DFT results

With DFT (r2SCAN), we obtain for the K_Ta defect in orthorhombic tantalum(V) nitride (8f Wyckoff site, 6 N neighbours, mean distance 2.09 Å) a distance from the K atom to its nearest neighbour, N (charge -2) of 2.38 Å, a displacement of the K atom from the lattice site (charge -2) of 0.76 Å, a distance from the K atom to its nearest neighbour, N (charge -4) of 2.24 Å and a displacement of the K atom from the lattice site (charge -4) of 0.27 Å.
With DD-RSH-CAM, we obtain for K on Al's site in GaAl7N8 in Cm (an ordered alloy, on the 2a site with 4 N neighbours at a mean 1.90 Å) a distance from the K atom to its nearest neighbour, N (charge -1) of 2.29 Å, a displacement of the K atom from the lattice site (charge -1) of 0.19 Å, a distance from the K atom to its nearest neighbour, N (charge -2) of 2.37 Å and a displacement of the K atom from the lattice site (charge -2) of 0.12 Å.